Relaxed structures from a DFT study of the reaction O-Ti(OEt)3* + H2O → O-Ti(OH)(OEt)2* + EtOH (co-reactant's ligand exchange; following O-H* + Ti(OEt)4 → O-Ti(OEt)3* + EtOH; the grafted Ti is bonded to one O of the surface) on α-cristobalite SiO2(101) with 4.9 single silanols per nm²

They can include metastable forms, forms that only their symmetry keeps from distorting, and reference structures, such as a clean host or a free molecule. Many lattices were held, and may come from another functional. Learned potentials proposed many of the starting structures, and made any amorphous part.

A slab (6 C, 30 H, 67 O, 32 Si and 1 Ti atoms), relaxed in r2SCAN+rVV10 with the first 40 atoms held:
136
Lattice="12.8567 0 0 -2.0524 12.6918 0 0 0 25" pbc="T T F"
H 7.08 2.814 6
H 3.353 5.987 6
H -0.375 9.16 6
H 8.755 12.333 6
H 1.73 0.184 6.474
H 10.859 3.357 6.474
H 7.132 6.53 6.474
H 3.405 9.703 6.474
O 5.86 1.102 7.332
O 2.133 4.275 7.332
O 11.262 7.448 7.332
O 7.535 10.621 7.332
Si 6.589 2.542 7.355
Si 2.862 5.715 7.355
Si -0.866 8.888 7.355
Si 8.264 12.061 7.355
Si 2.254 0.295 7.843
O 9.267 0.518 7.774
Si 11.383 3.467 7.843
O 5.539 3.691 7.774
Si 7.656 6.64 7.843
O 1.812 6.864 7.774
Si 3.929 9.813 7.843
O 10.941 10.037 7.774
O 0 2.816 7.898
O 9.129 5.989 7.898
O 5.402 9.162 7.898
O 1.675 12.335 7.898
Si 5.232 0.017 8.345
O 2.383 1.84 8.29
Si 1.505 3.19 8.345
O 11.512 5.013 8.29
Si 10.634 6.363 8.345
O 7.785 8.186 8.29
Si 6.907 9.536 8.345
O 4.058 11.358 8.29
O 7.806 2.577 8.414
O 4.078 5.75 8.414
O 0.351 8.923 8.414
O 9.481 12.096 8.414
Si 9.106 1.72 8.854
O 10.408 2.676 8.866
Si 5.379 4.892 8.85
O 6.681 5.85 8.865
Si 1.651 8.063 8.852
O 2.952 9.022 8.866
Si 10.78 11.238 8.853
O -0.774 12.193 8.867
O 5.221 0.677 9.817
O 1.533 3.831 9.824
O 10.662 7.003 9.824
O 6.914 10.186 9.824
O 5.197 4.309 10.345
O 1.467 7.459 10.34
O 10.574 10.662 10.349
O 8.92 1.149 10.357
O 0.072 2.159 11.223
O 9.195 5.339 11.232
O 5.459 8.527 11.236
Si 4.565 0.446 11.272
Si 0.855 3.58 11.262
Si 9.984 6.754 11.261
Si 6.252 9.939 11.271
O 1.739 11.714 11.251
O 3.556 1.649 11.643
O -0.172 4.787 11.584
O 8.967 7.964 11.589
O 5.234 11.137 11.639
Si 9.397 1.359 11.893
Si 5.664 4.538 11.878
Si 1.934 7.688 11.875
Si 11.068 10.863 11.88
O 10.869 0.752 12.146
O 7.132 3.92 12.148
O 3.406 7.081 12.149
O -0.319 10.242 12.099
O 5.801 6.109 12.228
O 2.052 9.258 12.211
O 9.509 2.925 12.276
O -1.672 12.429 12.263
O 5.768 0.492 12.352
Si 12.42 1.125 12.371
O 1.992 3.603 12.41
Si 8.678 4.305 12.378
O 11.138 6.771 12.397
Si 4.954 7.475 12.369
O 7.423 9.951 12.389
Si 1.229 10.641 12.364
Si -0.391 5.906 12.736
Si 8.743 9.084 12.739
Si 5.002 12.297 12.745
O 8.349 0.571 12.844
Si 3.334 2.777 12.796
O 4.599 3.79 12.832
O 0.876 6.908 12.824
O 10.018 10.078 12.836
O -0.2 1.824 13.827
O 8.91 5.003 13.837
O 5.188 8.138 13.839
O 1.5 11.269 13.811
H 6.106 8.154 14.149
H 0.704 1.78 14.174
O 3.01 2.137 14.241
H 9.823 4.968 14.162
O -0.731 5.179 14.156
O 8.402 8.352 14.157
O 4.614 11.657 14.195
H -0.358 4.3 14.296
H 8.727 7.45 14.272
H 6.614 2.2 14.406
H 4.871 10.759 14.445
H 3.692 1.641 14.756
H -0.968 12.233 14.839
H 2.954 7.757 15.004
C 6.352 2.489 15.427
H 5.547 3.226 15.376
Ti 2.323 11.551 15.431
H 1.404 8.459 15.51
O 4.805 0.641 15.662
H -0.44 9.957 15.681
H 10.508 11.554 15.715
C -1.322 11.916 15.823
H 7.225 2.967 15.88
C 2.347 8.036 15.868
O 3.405 10.214 16.01
C 5.936 1.284 16.245
H 6.763 0.566 16.311
H 2.117 7.13 16.437
C -0.423 10.823 16.357
H 0.73 0.089 16.492
O 0.908 11.289 16.489
C 3.092 9.031 16.734
H 4.039 8.602 17.084
H 5.667 1.585 17.265
H -0.756 10.483 17.345
H 2.495 9.303 17.614

A slab (6 C, 30 H, 67 O, 32 Si and 1 Ti atoms), relaxed in r2SCAN+rVV10 with the first 40 atoms held:
136
Lattice="12.8567 0 0 -2.0524 12.6918 0 0 0 25" pbc="T T F"
H 7.08 2.814 6
H 3.353 5.987 6
H -0.375 9.16 6
H 8.755 12.333 6
H 1.73 0.184 6.474
H 10.859 3.357 6.474
H 7.132 6.53 6.474
H 3.405 9.703 6.474
O 5.86 1.102 7.332
O 2.133 4.275 7.332
O 11.262 7.448 7.332
O 7.535 10.621 7.332
Si 6.589 2.542 7.355
Si 2.862 5.715 7.355
Si -0.866 8.888 7.355
Si 8.264 12.061 7.355
Si 2.254 0.295 7.843
O 9.267 0.518 7.774
Si 11.383 3.467 7.843
O 5.539 3.691 7.774
Si 7.656 6.64 7.843
O 1.812 6.864 7.774
Si 3.929 9.813 7.843
O 10.941 10.037 7.774
O 0 2.816 7.898
O 9.129 5.989 7.898
O 5.402 9.162 7.898
O 1.675 12.335 7.898
Si 5.232 0.017 8.345
O 2.383 1.84 8.29
Si 1.505 3.19 8.345
O 11.512 5.013 8.29
Si 10.634 6.363 8.345
O 7.785 8.186 8.29
Si 6.907 9.536 8.345
O 4.058 11.358 8.29
O 7.806 2.577 8.414
O 4.078 5.75 8.414
O 0.351 8.923 8.414
O 9.481 12.096 8.414
Si 10.773 11.238 8.847
Si 9.11 1.722 8.85
O 10.409 2.681 8.864
Si 5.378 4.89 8.853
O 6.68 5.848 8.866
Si 1.651 8.065 8.854
O 2.954 9.02 8.867
O -0.773 12.185 8.869
O 5.253 0.643 9.84
O 1.527 3.839 9.817
O 10.681 7.008 9.82
O 6.918 10.166 9.832
O 5.191 4.295 10.345
O 10.501 10.662 10.331
O 8.955 1.153 10.353
O 1.457 7.488 10.353
O 0.144 2.11 11.231
O 9.214 5.321 11.195
O 1.765 11.646 11.215
Si 4.611 0.369 11.299
Si 0.883 3.553 11.262
Si 10.003 6.735 11.251
O 5.483 8.501 11.267
Si 6.275 9.917 11.29
O -0.166 4.731 11.616
O 8.975 7.93 11.589
O 3.598 1.569 11.685
O 5.274 11.124 11.661
Si 11.047 10.818 11.843
Si 9.441 1.371 11.883
Si 5.68 4.502 11.876
Si 1.931 7.674 11.891
O -0.344 10.152 11.929
O 10.909 0.754 12.149
O 7.159 3.898 12.115
O 3.405 7.064 12.128
O 5.793 6.069 12.238
O 9.562 2.939 12.265
Si 8.7 4.298 12.349
O 2.028 9.234 12.305
Si 1.163 10.601 12.299
O -1.651 12.368 12.27
O 5.764 0.342 12.434
Si 12.47 1.084 12.38
O 2.058 3.601 12.365
O 11.153 6.738 12.39
Si 4.952 7.441 12.377
O 7.453 9.914 12.399
Si -0.386 5.87 12.748
O 8.37 0.62 12.819
Si 3.359 2.735 12.791
O 4.65 3.716 12.843
O 0.886 6.866 12.833
Si 8.762 9.039 12.75
O 10.041 10.03 12.841
Si 5.09 12.26 12.809
O 1.217 11.316 13.741
O -0.122 1.766 13.838
O 8.91 5.025 13.801
O 5.137 8.066 13.866
H 0.806 1.784 14.129
H 9.816 4.985 14.145
O 2.938 2.144 14.235
O -0.736 5.165 14.177
H 8.655 7.344 14.2
H 6.046 8.232 14.151
O 8.458 8.29 14.167
H -0.371 4.286 14.331
O 5.058 11.661 14.303
H 6.304 1.91 14.634
H -0.481 9.108 14.63
H 4.419 10.997 14.61
H 3.529 1.571 14.778
H 10.892 8.686 15.489
Ti 1.728 11.44 15.478
H 5.309 2.996 15.62
H 3.347 8.268 15.609
C -0.949 9.072 15.618
H -1.569 11.142 15.609
C 6.047 2.19 15.658
O 4.353 0.461 15.8
O 3.077 10.29 15.764
H 6.949 2.574 16.141
H -0.387 8.378 16.249
C -1.001 10.45 16.244
H 5.499 9.362 16.292
C 5.523 1 16.43
C 3.373 9.039 16.384
O 0.302 10.988 16.444
H 6.287 0.216 16.484
C 4.738 9.099 17.031
H 2.592 8.825 17.124
H -1.491 10.417 17.224
H 5.246 1.29 17.451
H 4.993 8.125 17.457
H 4.76 9.845 17.828

A slab (6 C, 30 H, 67 O, 32 Si and 1 Ti atoms), relaxed in r2SCAN+rVV10 with the first 40 atoms held:
136
Lattice="12.8567 0 0 -2.0524 12.6918 0 0 0 25" pbc="T T F"
H 7.08 2.814 6
H 3.353 5.987 6
H -0.375 9.16 6
H 8.755 12.333 6
H 1.73 0.184 6.474
H 10.859 3.357 6.474
H 7.132 6.53 6.474
H 3.405 9.703 6.474
O 5.86 1.102 7.332
O 2.133 4.275 7.332
O 11.262 7.448 7.332
O 7.535 10.621 7.332
Si 6.589 2.542 7.355
Si 2.862 5.715 7.355
Si -0.866 8.888 7.355
Si 8.264 12.061 7.355
Si 2.254 0.294 7.843
O 9.266 0.518 7.774
Si 11.383 3.467 7.843
O 5.539 3.691 7.774
Si 7.656 6.64 7.843
O 1.812 6.864 7.774
Si 3.929 9.813 7.843
O 10.942 10.037 7.774
O 0 2.816 7.898
O 9.129 5.989 7.898
O 5.402 9.162 7.898
O 1.675 12.335 7.898
Si 5.232 0.017 8.345
O 2.383 1.84 8.29
Si 1.505 3.19 8.345
O 11.512 5.013 8.29
Si 10.634 6.363 8.345
O 7.785 8.186 8.29
Si 6.907 9.536 8.345
O 4.058 11.358 8.29
O 7.806 2.577 8.414
O 4.078 5.75 8.414
O 0.351 8.923 8.414
O 9.48 12.096 8.414
Si 10.774 11.238 8.848
Si 9.11 1.721 8.851
O 10.409 2.68 8.864
Si 5.378 4.891 8.853
O 6.68 5.848 8.866
Si 1.651 8.065 8.853
O 2.954 9.021 8.867
O -0.773 12.186 8.869
O 5.249 0.64 9.841
O 1.527 3.841 9.817
O 10.679 7.009 9.82
O 6.914 10.169 9.831
O 5.191 4.301 10.347
O 10.509 10.662 10.333
O 8.955 1.153 10.353
O 1.463 7.483 10.351
O 0.134 2.12 11.232
O 9.205 5.331 11.197
O 1.749 11.661 11.233
Si 4.606 0.378 11.302
Si 0.878 3.561 11.26
Si 9.997 6.743 11.25
O 5.474 8.511 11.269
Si 6.266 9.926 11.287
O -0.17 4.743 11.61
O 8.973 7.942 11.584
O 3.599 1.587 11.68
O 5.268 11.135 11.658
Si 11.045 10.825 11.849
Si 9.436 1.377 11.885
Si 5.676 4.513 11.878
Si 1.931 7.679 11.89
O -0.347 10.16 11.957
O 7.154 3.905 12.121
O 3.403 7.071 12.145
O 10.904 0.761 12.155
O 5.792 6.081 12.24
O 9.557 2.946 12.261
O 2.031 9.241 12.291
Si 1.164 10.605 12.316
O -1.654 12.378 12.267
O 5.758 0.352 12.438
Si 12.465 1.093 12.381
O 2.049 3.61 12.367
Si 8.695 4.305 12.351
O 11.145 6.744 12.392
Si 4.952 7.452 12.385
O 7.445 9.924 12.396
Si -0.39 5.879 12.745
Si 8.754 9.05 12.746
O 8.363 0.628 12.821
Si 3.355 2.748 12.79
O 4.642 3.733 12.845
O 0.879 6.877 12.829
O 10.031 10.043 12.842
Si 5.084 12.267 12.81
O -0.123 1.771 13.84
O 8.909 5.028 13.804
O 1.24 11.296 13.768
O 5.147 8.082 13.872
H 0.807 1.793 14.125
H 9.815 4.986 14.145
H 6.058 8.261 14.144
O 2.937 2.15 14.232
O -0.736 5.171 14.173
H 8.662 7.36 14.207
O 8.441 8.301 14.16
H -0.366 4.293 14.327
O 5.054 11.667 14.304
H 6.342 1.957 14.638
H 4.432 10.989 14.611
H 3.539 1.582 14.77
H 2.751 7.844 14.872
H -0.8 9.149 14.922
H -1.465 11.497 15.487
Ti 1.756 11.463 15.501
H 5.318 3.035 15.603
C 6.063 2.238 15.656
H 10.48 9.194 15.718
O 4.388 0.49 15.771
C 2.53 7.966 15.932
C -1.309 9.377 15.864
O 3.101 10.319 15.852
H 1.464 8.174 16.054
H 6.952 2.633 16.154
C -1.08 10.819 16.26
C 5.539 1.043 16.422
H 2.757 7.022 16.436
H 4.433 8.872 16.387
H 6.31 0.268 16.49
C 3.366 9.082 16.513
O 0.303 11.091 16.459
H -0.939 8.699 16.637
H -1.596 11.054 17.198
H 5.242 1.332 17.437
H 3.164 9.217 17.582

A slab (6 C, 30 H, 67 O, 32 Si and 1 Ti atoms), relaxed in r2SCAN+rVV10 with the first 40 atoms held:
136
Lattice="12.8567 0 0 -2.0524 12.6918 0 0 0 25" pbc="T T F"
H 7.08 2.814 6
H 3.353 5.987 6
H -0.375 9.16 6
H 8.755 12.333 6
H 1.73 0.184 6.474
H 10.859 3.357 6.474
H 7.132 6.53 6.474
H 3.405 9.703 6.474
O 5.86 1.102 7.332
O 2.133 4.275 7.332
O 11.262 7.448 7.332
O 7.535 10.621 7.332
Si 6.589 2.542 7.355
Si 2.862 5.715 7.355
Si -0.866 8.888 7.355
Si 8.264 12.061 7.355
Si 2.254 0.295 7.843
O 9.267 0.518 7.774
Si 11.383 3.467 7.843
O 5.539 3.691 7.774
Si 7.656 6.64 7.843
O 1.812 6.864 7.774
Si 3.929 9.813 7.843
O 10.941 10.037 7.774
O 0 2.816 7.898
O 9.129 5.989 7.898
O 5.402 9.162 7.898
O 1.675 12.335 7.898
Si 5.232 0.017 8.345
O 2.383 1.84 8.29
Si 1.505 3.19 8.345
O 11.512 5.013 8.29
Si 10.634 6.363 8.345
O 7.785 8.186 8.29
Si 6.907 9.536 8.345
O 4.058 11.358 8.29
O 7.806 2.577 8.414
O 4.078 5.75 8.414
O 0.351 8.923 8.414
O 9.481 12.096 8.414
Si 9.111 1.722 8.849
Si 10.775 11.238 8.847
O 10.409 2.681 8.864
Si 5.379 4.891 8.852
O 6.68 5.848 8.866
Si 1.651 8.065 8.853
O 2.954 9.021 8.867
O -0.773 12.187 8.869
O 5.243 0.625 9.848
O 1.53 3.839 9.817
O 10.677 7.011 9.82
O 6.916 10.165 9.832
O 5.193 4.299 10.345
O 10.51 10.662 10.33
O 8.956 1.153 10.351
O 1.459 7.488 10.352
O 0.138 2.117 11.23
O 9.198 5.333 11.192
Si 9.991 6.744 11.247
Si 4.604 0.377 11.314
Si 0.879 3.559 11.26
O 5.45 8.524 11.267
Si 6.258 9.93 11.285
O 1.737 11.666 11.275
O -0.172 4.739 11.604
O 8.965 7.94 11.584
O 5.272 11.151 11.642
O 3.607 1.597 11.682
Si 11.038 10.824 11.848
Si 9.437 1.383 11.881
Si 5.676 4.522 11.875
Si 1.922 7.68 11.892
O -0.358 10.154 11.965
O 7.151 3.911 12.126
O 3.394 7.068 12.145
O 10.904 0.765 12.154
O 5.792 6.092 12.224
O 9.559 2.952 12.253
Si 8.695 4.309 12.349
O 2.02 9.239 12.306
Si 1.147 10.601 12.347
O -1.657 12.376 12.267
O 5.759 0.351 12.448
Si 12.465 1.092 12.379
O 2.045 3.61 12.372
O 11.139 6.74 12.389
Si 4.941 7.456 12.381
O 7.427 9.913 12.402
Si -0.396 5.873 12.74
Si 8.743 9.047 12.747
O 8.363 0.642 12.818
Si 3.359 2.757 12.792
O 4.638 3.752 12.845
O 0.872 6.873 12.828
O 10.012 10.047 12.83
Si 5.092 12.271 12.807
O -0.122 1.773 13.837
O 8.914 5.029 13.802
O 1.201 11.269 13.812
O 5.133 8.077 13.872
H 0.806 1.789 14.126
H 9.822 4.99 14.138
H 6.042 8.269 14.141
O 2.956 2.156 14.237
O -0.74 5.16 14.167
H 8.665 7.36 14.211
O 8.443 8.3 14.164
H -0.381 4.275 14.308
O 5.088 11.657 14.292
H 6.418 1.984 14.572
H 4.463 10.987 14.618
H 3.576 1.591 14.757
H 2.624 7.837 14.882
H -1.05 9.602 15.077
H -1.673 11.259 15.134
H 5.38 3.052 15.533
Ti 1.815 11.477 15.511
C 6.136 2.264 15.589
O 4.481 0.499 15.709
C -1.551 10.339 15.712
O 3.174 10.324 15.772
C 2.429 8.022 15.938
H 10.311 9.955 15.954
H 7.019 2.673 16.087
H 1.383 8.321 16.059
H 4.403 8.793 16.322
H 6.405 0.299 16.427
C 5.626 1.066 16.36
H 2.582 7.086 16.482
C 3.36 9.089 16.465
O 0.536 11.094 16.678
C -0.758 10.599 16.972
H 5.328 1.355 17.375
H 3.193 9.27 17.534
H -0.637 9.681 17.559
H -1.262 11.337 17.608

A slab (6 C, 32 H, 68 O, 32 Si and 1 Ti atoms), relaxed in r2SCAN+rVV10 with the first 40 atoms held:
139
Lattice="12.8567 0 0 -2.0524 12.6918 0 0 0 25" pbc="T T F"
H 7.08 2.814 6
H 3.353 5.987 6
H -0.375 9.16 6
H 8.755 12.333 6
H 1.73 0.184 6.474
H 10.859 3.357 6.474
H 7.132 6.53 6.474
H 3.405 9.703 6.474
O 5.86 1.102 7.332
O 2.133 4.275 7.332
O 11.262 7.448 7.332
O 7.535 10.621 7.332
Si 6.589 2.542 7.355
Si 2.862 5.715 7.355
Si -0.866 8.888 7.355
Si 8.264 12.061 7.355
Si 2.254 0.295 7.843
O 9.267 0.518 7.774
Si 11.383 3.467 7.843
O 5.539 3.691 7.774
Si 7.656 6.64 7.843
O 1.812 6.864 7.774
Si 3.929 9.813 7.843
O 10.941 10.037 7.774
O 0 2.816 7.898
O 9.129 5.989 7.898
O 5.402 9.162 7.898
O 1.675 12.335 7.898
Si 5.232 0.017 8.345
O 2.383 1.84 8.29
Si 1.505 3.19 8.345
O 11.512 5.013 8.29
Si 10.634 6.363 8.345
O 7.785 8.186 8.29
Si 6.907 9.536 8.345
O 4.058 11.358 8.29
O 7.806 2.577 8.414
O 4.078 5.75 8.414
O 0.351 8.923 8.414
O 9.481 12.096 8.414
Si 9.11 1.722 8.848
Si 10.774 11.238 8.847
O 10.409 2.68 8.864
Si 5.379 4.891 8.854
O 6.68 5.85 8.866
Si 1.648 8.065 8.853
O 2.956 9.016 8.869
O -0.772 12.184 8.87
O 5.259 0.656 9.824
O 1.57 3.82 9.828
O 10.687 7.007 9.821
O 6.886 10.149 9.847
O 8.955 1.147 10.348
O 10.494 10.666 10.331
O 5.195 4.311 10.352
O 1.435 7.494 10.352
O 0.183 2.074 11.207
O 9.213 5.314 11.176
O 1.854 11.605 11.225
Si 4.631 0.363 11.28
Si 0.927 3.513 11.269
Si 10.017 6.718 11.251
Si 6.301 9.917 11.334
O 5.514 8.499 11.366
O 3.575 1.53 11.647
O -0.13 4.689 11.606
O 9 7.913 11.612
Si 11.08 10.803 11.831
O 5.31 11.116 11.76
Si 9.471 1.372 11.868
Si 5.688 4.485 11.886
Si 1.92 7.656 11.887
O -0.305 10.147 11.856
O 10.937 0.746 12.113
O 7.174 3.891 12.105
O 3.396 7.032 12.08
O 9.594 2.941 12.241
Si 8.715 4.29 12.335
O 5.779 6.046 12.301
O 2.033 9.203 12.342
Si 1.186 10.587 12.303
O -1.625 12.348 12.279
O 5.815 0.442 12.374
Si 12.496 1.063 12.359
O 2.071 3.537 12.413
O 11.17 6.679 12.387
Si 4.924 7.411 12.414
O 7.514 9.929 12.405
Si -0.365 5.816 12.743
O 8.421 0.627 12.831
Si 3.39 2.668 12.789
O 4.67 3.662 12.833
O 0.893 6.83 12.835
Si 8.806 9.032 12.768
O 10.104 9.997 12.843
Si 5.095 12.326 12.819
O 1.19 11.329 13.723
O -0.115 1.775 13.81
O 8.931 5.008 13.789
O 4.988 8.006 13.936
H 9.833 4.945 14.138
H 0.788 1.699 14.158
O 3.065 2.01 14.235
H -0.389 4.159 14.237
O -0.688 5.075 14.161
O 8.49 8.302 14.188
H 8.729 7.368 14.252
H 5.872 8.163 14.293
O 4.86 11.786 14.326
H -1.111 8.264 14.549
H 3.628 1.294 14.583
H 4.086 12.248 14.807
H 4.133 10.453 15.017
H 3.419 9.071 15.173
H 11.028 11.039 15.313
O 3.401 9.984 15.492
Ti 1.545 11.087 15.5
H 1.014 7.451 15.631
C -1.062 8.039 15.619
O 2.796 12.591 15.595
H 5.422 2.531 15.655
H 12.757 0.027 15.778
H 6.924 1.604 15.839
H 11.448 7.014 15.775
O 0.842 9.477 15.847
C 0.361 8.187 16.12
H 11.122 8.724 16.139
C 10.852 11.706 16.161
C 5.994 1.894 16.336
O 0.369 12.036 16.501
C 5.19 0.674 16.741
H 9.93 11.39 16.658
C -0.841 11.655 17.13
H 4.262 0.967 17.249
H 6.252 2.485 17.219
H 0.412 8.008 17.203
H 5.772 0.055 17.439
H -0.728 10.642 17.54
H -1.009 12.34 17.971

A slab (6 C, 32 H, 68 O, 32 Si and 1 Ti atoms), relaxed in r2SCAN+rVV10 with the first 40 atoms held:
139
Lattice="12.8567 0 0 -2.0524 12.6918 0 0 0 25" pbc="T T F"
H 7.08 2.814 6
H 3.353 5.987 6
H -0.375 9.16 6
H 8.755 12.333 6
H 1.73 0.184 6.474
H 10.859 3.357 6.474
H 7.132 6.53 6.474
H 3.405 9.703 6.474
O 5.86 1.102 7.332
O 2.133 4.275 7.332
O 11.262 7.448 7.332
O 7.535 10.621 7.332
Si 6.589 2.542 7.355
Si 2.862 5.715 7.355
Si -0.866 8.888 7.355
Si 8.264 12.061 7.355
Si 2.254 0.295 7.843
O 9.267 0.518 7.774
Si 11.383 3.467 7.843
O 5.539 3.691 7.774
Si 7.656 6.64 7.843
O 1.812 6.864 7.774
Si 3.929 9.813 7.843
O 10.941 10.037 7.774
O 0 2.816 7.898
O 9.129 5.989 7.898
O 5.402 9.162 7.898
O 1.675 12.335 7.898
Si 5.232 0.017 8.345
O 2.383 1.84 8.29
Si 1.505 3.19 8.345
O 11.512 5.013 8.29
Si 10.634 6.363 8.345
O 7.785 8.186 8.29
Si 6.907 9.536 8.345
O 4.058 11.358 8.29
O 7.806 2.577 8.414
O 4.078 5.75 8.414
O 0.351 8.923 8.414
O 9.481 12.096 8.414
Si 9.111 1.723 8.845
Si 10.774 11.237 8.849
O 10.409 2.682 8.863
Si 5.378 4.892 8.855
O 6.68 5.849 8.866
Si 1.649 8.065 8.854
O 2.955 9.018 8.868
O -0.773 12.185 8.869
O 5.259 0.635 9.837
O 1.559 3.828 9.823
O 10.681 7.012 9.818
O 6.89 10.152 9.843
O 8.957 1.148 10.343
O 10.499 10.669 10.335
O 5.194 4.315 10.355
O 1.443 7.49 10.352
O 0.166 2.09 11.209
O 9.183 5.339 11.176
Si 9.997 6.736 11.245
Si 4.618 0.365 11.294
Si 0.908 3.53 11.262
O 5.487 8.507 11.344
Si 6.28 9.921 11.32
O 1.796 11.632 11.256
O 3.592 1.565 11.644
O -0.152 4.705 11.594
O 8.99 7.942 11.596
O 5.288 11.129 11.72
Si 11.061 10.816 11.844
Si 9.459 1.391 11.863
Si 5.676 4.504 11.891
Si 1.915 7.668 11.891
O -0.331 10.152 11.91
O 10.921 0.764 12.128
O 7.158 3.903 12.123
O 3.387 7.045 12.112
O 9.583 2.962 12.224
Si 8.701 4.307 12.334
O 5.774 6.067 12.294
O 2.024 9.219 12.324
Si 1.165 10.597 12.341
O -1.641 12.365 12.28
O 5.786 0.401 12.413
Si 12.482 1.08 12.366
O 2.055 3.565 12.401
O 11.149 6.694 12.381
Si 4.92 7.432 12.421
O 7.479 9.935 12.406
Si -0.384 5.833 12.731
O 8.391 0.661 12.813
Si 3.372 2.699 12.783
O 4.65 3.695 12.844
O 0.874 6.845 12.827
Si 8.777 9.047 12.762
O 10.063 10.027 12.849
Si 5.104 12.314 12.813
O -0.122 1.79 13.816
O 8.93 5.018 13.791
O 1.2 11.294 13.784
O 5.025 8.042 13.931
H 0.793 1.741 14.138
H 9.838 4.963 14.125
O 3.023 2.033 14.22
H -0.405 4.184 14.237
O -0.709 5.098 14.153
H 8.695 7.366 14.23
O 8.457 8.301 14.172
H 5.918 8.215 14.258
O 4.994 11.834 14.344
H -1.304 8.321 14.419
H 3.596 1.316 14.563
H 4.48 11.055 14.721
H 3.529 12.669 14.9
H 3.637 9.276 15.346
O 4.765 0.14 15.428
H 0.687 7.187 15.468
C -1.264 8.111 15.491
Ti 1.66 10.773 15.502
H -1.478 11.392 15.524
O 0.868 9.207 15.643
O 3.467 10.203 15.563
H 6.884 1.81 15.696
H 5.378 2.752 15.684
H 11.083 7.162 15.68
C 0.173 8.022 15.956
H 11.054 8.906 16.011
H 0.656 0.304 16.273
C 5.989 2.063 16.272
C -1.521 11.93 16.477
C 5.21 0.819 16.632
O 0.848 11.642 16.881
H 10.342 11.777 16.908
H 0.228 7.865 17.042
H 5.814 0.119 17.22
H 4.299 1.04 17.189
H 6.311 2.578 17.181
C -0.443 11.441 17.425
H -0.585 10.374 17.651
H -0.493 11.988 18.375

A slab (6 C, 32 H, 68 O, 32 Si and 1 Ti atoms), relaxed in r2SCAN+rVV10 with the first 40 atoms held:
139
Lattice="12.8567 0 0 -2.0524 12.6918 0 0 0 25" pbc="T T F"
H 7.08 2.814 6
H 3.353 5.987 6
H -0.375 9.16 6
H 8.755 12.333 6
H 1.73 0.184 6.474
H 10.859 3.357 6.474
H 7.132 6.53 6.474
H 3.405 9.703 6.474
O 5.86 1.102 7.332
O 2.133 4.275 7.332
O 11.262 7.448 7.332
O 7.535 10.621 7.332
Si 6.589 2.542 7.355
Si 2.862 5.715 7.355
Si -0.866 8.888 7.355
Si 8.264 12.061 7.355
Si 2.254 0.295 7.843
O 9.267 0.518 7.774
Si 11.383 3.467 7.843
O 5.539 3.691 7.774
Si 7.656 6.64 7.843
O 1.812 6.864 7.774
Si 3.929 9.813 7.843
O 10.941 10.037 7.774
O 0 2.816 7.898
O 9.129 5.989 7.898
O 5.402 9.162 7.898
O 1.675 12.335 7.898
Si 5.232 0.017 8.345
O 2.383 1.84 8.29
Si 1.505 3.19 8.345
O 11.512 5.013 8.29
Si 10.634 6.363 8.345
O 7.785 8.186 8.29
Si 6.907 9.536 8.345
O 4.058 11.358 8.29
O 7.806 2.577 8.414
O 4.078 5.75 8.414
O 0.351 8.923 8.414
O 9.481 12.096 8.414
Si 5.382 4.896 8.846
Si 9.101 1.719 8.851
O 10.408 2.669 8.867
O 6.682 5.853 8.865
Si 1.65 8.063 8.852
O 2.953 9.02 8.867
Si 10.779 11.241 8.859
O -0.77 12.189 8.866
O 5.23 0.64 9.838
O 1.546 3.798 9.839
O 10.671 7.003 9.824
O 6.948 10.18 9.821
O 8.845 1.151 10.34
O 5.213 4.328 10.346
O 1.458 7.461 10.34
O 10.568 10.705 10.371
O 0.111 2.097 11.247
O 9.255 5.286 11.217
O 5.45 8.511 11.186
Si 6.261 9.914 11.247
Si 4.597 0.406 11.305
Si 0.88 3.52 11.281
Si 10.013 6.718 11.262
O 1.737 11.692 11.296
O -0.155 4.727 11.59
O 8.968 7.9 11.606
O 5.243 11.115 11.587
O 3.617 1.632 11.684
Si 9.384 1.314 11.857
Si 5.702 4.564 11.87
Si 1.923 7.664 11.877
Si 11.04 10.868 11.914
O 10.851 0.669 11.968
O 7.163 3.935 12.137
O 3.408 7.078 12.132
O -0.344 10.237 12.105
O 5.826 6.133 12.242
O 9.519 2.87 12.279
Si 4.951 7.484 12.34
O 2.018 9.23 12.251
O 5.785 0.408 12.406
Si 12.353 1.107 12.389
O 2.024 3.565 12.427
Si 8.721 4.268 12.369
O 11.172 6.735 12.392
O 7.407 9.889 12.388
Si 1.2 10.619 12.392
O -1.719 12.407 12.402
Si -0.375 5.844 12.742
Si 8.733 9.031 12.742
O 8.364 0.528 12.84
Si 3.393 2.79 12.801
O 4.636 3.825 12.822
O 0.893 6.849 12.828
O 9.997 10.031 12.835
Si 5.042 12.22 12.754
O 12.379 1.901 13.789
O 8.957 4.976 13.824
O 5.176 8.202 13.797
O 1.447 11.224 13.858
H 9.87 4.941 14.149
H 6.095 8.193 14.108
H -0.481 4.16 14.206
O -0.715 5.1 14.151
O 8.388 8.301 14.163
H 4.891 10.513 14.188
O 4.791 11.475 14.18
H 6.598 2.129 14.348
O 3.195 2.199 14.293
H 8.688 7.387 14.257
H 0.047 1.591 14.589
H 3.915 1.692 14.742
H 2.465 8.249 14.694
H -0.773 9.797 15.027
H 10.946 11.119 15.321
H 1.8 1.89 15.365
C 6.459 2.36 15.407
H 5.711 3.154 15.488
Ti 1.977 11.644 15.554
O 4.816 0.602 15.666
O 1.041 1.472 15.82
H 7.407 2.743 15.796
C 2.344 8.032 15.755
C -1.371 10.294 15.795
H 2.641 6.993 15.926
H 1.286 8.135 16.014
H 6.808 0.353 16.124
H 1.407 0.608 16.087
C 6.041 1.132 16.186
H 10.748 9.58 16.17
H 4.26 8.842 16.317
O 2.858 10.322 16.32
O 0.41 11.798 16.468
C 3.202 8.972 16.571
C -0.503 10.803 16.926
H 5.879 1.378 17.242
H 0.065 9.984 17.389
H 3.087 8.792 17.647
H -1.115 11.263 17.711
